DFT results

According to harmonic transition-state theory on r²SCAN+rVV10//rev-vdW-DF2, the elementary step CH$_3$OH* → CH$_3$* + OH* over Rh(111) in the presence of 9.9 preadsorbed CO species per nm² (1.01 nm² cell) (remark: the same calculation in rev-vdW-DF2 missed its lab check on clean surfaces' barriers; the barrier may be too high, as the path starts above the reactants' lowest state; the slab's lower magnetic state isn't used) has a decadic logarithm of the forward rate coefficient in s⁻¹ at 200 °C of -8.7, a decadic logarithm of the forward rate coefficient in s⁻¹ at 300 °C of -4.9, a decadic logarithm of the forward rate coefficient in s⁻¹ at 400 °C of -2.1, a log10 of the reverse rate constant in s⁻¹ at 300 °C, per site at unit coverages of -1.4 and a log10 of the reactive sticking coefficient at 300 °C, neglecting site blocking by the layer of -13.8.
At the harmonic transition-state theory on r²SCAN+rVV10//rev-vdW-DF2 level, the reaction CH* → C* + H* on Si-terminated PtSi(011) (axes b < a < c) (remark: the same calculation in rev-vdW-DF2 missed its lab check on barriers; the surface itself rearranges) shows a decadic logarithm of the forward rate coefficient in s⁻¹ at 200 °C of -9.5, a decadic logarithm of the forward rate coefficient in s⁻¹ at 300 °C of -5.5, a decadic logarithm of the forward rate coefficient in s⁻¹ at 400 °C of -2.7 and a log10 of the reverse rate constant in s⁻¹ at 300 °C, per site at unit coverages of -1.1.
At the harmonic transition-state theory on optB88-vdW//rev-vdW-DF2 level, the reaction CH2CC* → CHCC* + H* on Al-terminated θ-CuAl2(001) (remark: the same calculation in rev-vdW-DF2 missed its lab check on barriers; the surface itself rearranges) shows a decadic logarithm of the forward rate coefficient in s⁻¹ at 200 °C of -1.9, a decadic logarithm of the forward rate coefficient in s⁻¹ at 300 °C of 0.8, a decadic logarithm of the forward rate coefficient in s⁻¹ at 400 °C of 2.8 and a log10 of the reverse rate constant in s⁻¹ at 300 °C, per site at unit coverages of 4.2.
According to harmonic transition-state theory on RPBE//rev-vdW-DF2, the reaction Ru(chd)(CO)3* → Ru(CO)3* + chd* on Ru(0001) precovered with 10.1 H per nm² (1.59 nm² cell, chd: 1,3-cyclohexadiene) (remark: the barrier may be too high, as the path starts above the reactants' lowest state; the search may have missed a lower arrangement of the layer; only an estimate, as no saddle converged; may be too fast, as any rise to the separated fragments isn't counted) has a decadic logarithm of the forward rate coefficient in s⁻¹ at 200 °C of -4.2, a decadic logarithm of the forward rate coefficient in s⁻¹ at 300 °C of -1.0, a decadic logarithm of the forward rate coefficient in s⁻¹ at 400 °C of 1.3 and a log10 of the reactive sticking coefficient at 300 °C, neglecting site blocking by the layer of -17.6.
At the harmonic transition-state theory on optB88-vdW//rev-vdW-DF2 level, the loss of one H atom from adsorbed NH$_2$NH to the Cu(111) surface, leaving NHNH* and H* (remark: the same calculation in rev-vdW-DF2 missed its lab check on barriers) shows a decadic logarithm of the forward rate coefficient in s⁻¹ at 200 °C of -0.3, a decadic logarithm of the forward rate coefficient in s⁻¹ at 300 °C of 2.2, a decadic logarithm of the forward rate coefficient in s⁻¹ at 400 °C of 4.0 and a log10 of the reverse rate constant in s⁻¹ at 300 °C, per site at unit coverages of 6.8.
According to harmonic transition-state theory on rev-vdW-DF2, MoF$_5$* + Si* → MoF$_4$* + SiF* on Si-terminated tetragonal MoSi$_2$(112) (remark: this method missed its lab check on barriers; further bonds break past the saddle) has a log10 of the forward rate constant in site⁻¹ s⁻¹ at 200 °C and unit coverages of 7.4, a log10 of the forward rate constant in site⁻¹ s⁻¹ at 300 °C and unit coverages of 8.5 and a log10 of the forward rate constant in site⁻¹ s⁻¹ at 400 °C and unit coverages of 9.2.
At the harmonic transition-state theory on RPBE//rev-vdW-DF2 level, the TaF$_5$ + AlI$_2$ → TaF$_4$ + AlFI$_2$ reaction with all species adsorbed on Al-terminated Al$_3$Ta(110) shows a log10 of the forward rate constant in site⁻¹ s⁻¹ at 200 °C and unit coverages of 11.3, a log10 of the forward rate constant in site⁻¹ s⁻¹ at 300 °C and unit coverages of 11.6, a log10 of the forward rate constant in site⁻¹ s⁻¹ at 400 °C and unit coverages of 11.8 and a log10 of the reverse rate constant in s⁻¹ at 300 °C, per site at unit coverages of 3.8.
According to harmonic transition-state theory on rev-vdW-DF2, dissociation of adsorbed RuH(PF$_3$)$_3$ into Ru(PF$_3$)$_3$* and H* on Al-terminated RuAl(100) (remark: this method missed its lab check on barriers) has a decadic logarithm of the forward rate coefficient in s⁻¹ at 200 °C of 7.4, a decadic logarithm of the forward rate coefficient in s⁻¹ at 300 °C of 8.5, a decadic logarithm of the forward rate coefficient in s⁻¹ at 400 °C of 9.2 and a log10 of the reverse rate constant in s⁻¹ at 300 °C, per site at unit coverages of 3.5.
According to harmonic transition-state theory on rev-vdW-DF2, the reaction BHF* → BH* + F* on Ir(111) (remark: this method missed its lab check on barriers; only an estimate, as no saddle converged) has a decadic logarithm of the forward rate coefficient in s⁻¹ at 200 °C of 2.9, a decadic logarithm of the forward rate coefficient in s⁻¹ at 300 °C of 4.4, a decadic logarithm of the forward rate coefficient in s⁻¹ at 400 °C of 5.6 and a log10 of the reverse rate constant in s⁻¹ at 300 °C, per site at unit coverages of 9.2.
According to harmonic transition-state theory on optB88-vdW//rev-vdW-DF2, the reaction cyclo[C(CHCH2)CCHCHCH]* → cyclo[C(CH)CCHCHCH]* + CH2* on Si-terminated IrSi(011) (axes b < a < c) (remark: the same calculation in rev-vdW-DF2 missed its lab check on barriers) has a decadic logarithm of the forward rate coefficient in s⁻¹ at 200 °C of -0.1, a decadic logarithm of the forward rate coefficient in s⁻¹ at 300 °C of 2.4, a decadic logarithm of the forward rate coefficient in s⁻¹ at 400 °C of 4.1 and a log10 of the reverse rate constant in s⁻¹ at 300 °C, per site at unit coverages of 5.6.
At the harmonic transition-state theory on r²SCAN+rVV10//rev-vdW-DF2 level, the splitting of adsorbed SiHCl$_3$ into adsorbed SiHCl$_2$ and one chlorine adatom on the silicon-terminated (210) face of HfSi (axis lengths b < c < a) (remark: the same calculation in rev-vdW-DF2 missed its lab check on barriers; the barrier may be too low, as DFT didn't follow the whole path; it probably has a faster way to split) shows a decadic logarithm of the forward rate coefficient in s⁻¹ at 200 °C of 10.6, a decadic logarithm of the forward rate coefficient in s⁻¹ at 300 °C of 10.9, a decadic logarithm of the forward rate coefficient in s⁻¹ at 400 °C of 11.1, a log10 of the reverse rate constant in s⁻¹ at 300 °C, per site at unit coverages of 2.9 and a log10 of the reactive sticking coefficient at 300 °C of 0.0.
According to harmonic transition-state theory on RPBE//rev-vdW-DF2, the reaction (Cp)* → cyclo[CCHCHCHCH]* + H* on Al-terminated γ-TiAl(110) has a decadic logarithm of the forward rate coefficient in s⁻¹ at 200 °C of 1.1, a decadic logarithm of the forward rate coefficient in s⁻¹ at 300 °C of 3.1, a decadic logarithm of the forward rate coefficient in s⁻¹ at 400 °C of 4.5 and a log10 of the reverse rate constant in s⁻¹ at 300 °C, per site at unit coverages of 7.1.
At the harmonic transition-state theory on r²SCAN+rVV10//rev-vdW-DF2 level, the reaction Mo(NH2)* → Mo* + NH2* on Mo/N-terminated β-Mo2N(001) (remark: the same calculation in rev-vdW-DF2 missed its lab check on barriers) shows a decadic logarithm of the forward rate coefficient in s⁻¹ at 200 °C of 4.4, a decadic logarithm of the forward rate coefficient in s⁻¹ at 300 °C of 5.8, a decadic logarithm of the forward rate coefficient in s⁻¹ at 400 °C of 6.9 and a log10 of the reverse rate constant in s⁻¹ at 300 °C, per site at unit coverages of 11.0.
According to harmonic transition-state theory on optB88-vdW//rev-vdW-DF2, the elementary step WBr$_2$* + * → WBr* + Br* on tetragonal WSi$_2$(112) with Si termination (remark: the same calculation in rev-vdW-DF2 missed its lab check on barriers) has a decadic logarithm of the forward rate coefficient in s⁻¹ at 200 °C of 8.5, a decadic logarithm of the forward rate coefficient in s⁻¹ at 300 °C of 9.2, a decadic logarithm of the forward rate coefficient in s⁻¹ at 400 °C of 9.6 and a log10 of the reverse rate constant in s⁻¹ at 300 °C, per site at unit coverages of 6.2.
At the harmonic transition-state theory on r²SCAN+rVV10//rev-vdW-DF2 level, BN* + * → B* + N* on Al/Sc-terminated Al$_3$Sc(111), with * a surface site (remark: the same calculation in rev-vdW-DF2 missed its lab check on barriers; the surface itself rearranges) shows a decadic logarithm of the forward rate coefficient in s⁻¹ at 200 °C of -2.3, a decadic logarithm of the forward rate coefficient in s⁻¹ at 300 °C of 0.4 and a decadic logarithm of the forward rate coefficient in s⁻¹ at 400 °C of 2.3.
According to harmonic transition-state theory on optB88-vdW//rev-vdW-DF2, HI* + * → H* + I* on Al/Ni-terminated NiAl(110), with * a surface site (remark: the same calculation in rev-vdW-DF2 missed its lab check on barriers; no saddle, as the path falls straight to the products) has a decadic logarithm of the forward rate coefficient in s⁻¹ at 200 °C of 12.2, a decadic logarithm of the forward rate coefficient in s⁻¹ at 300 °C of 12.2, a decadic logarithm of the forward rate coefficient in s⁻¹ at 400 °C of 12.2, a log10 of the reverse rate constant in s⁻¹ at 300 °C, per site at unit coverages of 1.1 and a log10 of the reactive sticking coefficient at 300 °C of 0.0.